Calculations on Ta incorporated on the Hf sublattice (Ta_Hf) in a sheet of HfSn₂Se₆ (substitution level 1/4) with DFT (LDA) (remark: doubtful: it includes the strain energy of another functional's geometry) yield a substitutional energy of 1.20 eV.
With r2SCAN+SOC, we obtain for Zr incorporated on the Hf sublattice (Zr_Hf) (site 2 of 3) in Hf₃Ta₂NbC₆ in P3m1 (substitution level 1/9) a substitutional energy of 0.18 eV.
With vdW-DF2, we obtain for Mn incorporated on the Ag sublattice (Mn_Ag) (3-fold site) in Ag₅Bi₂O₆ in P-31m (substitution level 1/15) (remark: doubtful: it includes the strain energy of another functional's geometry) a substitutional energy of -3.51 eV.
Calculations on Fe incorporated on the Ir sublattice (Fe_Ir) (site 2 of 2) in Zr₄MoIr₃ in I4/mmm (substitution level 1/12) with r2SCAN+rVV10 (remark: doubtful: it includes the strain energy of another functional's geometry) yield a substitutional energy of 1.59 eV.
Calculations on Sb substituting for Se in Ag3TeSe3Br in R3m (1 in 12) with LAK (remark: doubtful: it includes the strain energy of another functional's geometry) yield a substitutional energy of 0.95 eV.
With DFT-PBEsol, we obtain for Zn incorporated on the Ga sublattice (Zn_Ga) in Ba₂Pt₅Ga₄ in Fmmm (substitution level 1/12) a substitutional energy of 0.37 eV.
With DFT (LDA), we obtain for B incorporated on the Al sublattice (B_Al) (site 3 of 4) in In₃Al₄P₆As in Cm (substitution level 1/12) (remark: doubtful: it includes the strain energy of another functional's geometry) a substitutional energy of 1.91 eV.
With DFT-r2SCAN, we obtain for Mn incorporated on the Cd sublattice (Mn_Cd) in chalcopyrite CdGeAs₂ in I-42d (substitution level 1/8) (remark: doubtful) a substitutional energy of -0.14 eV.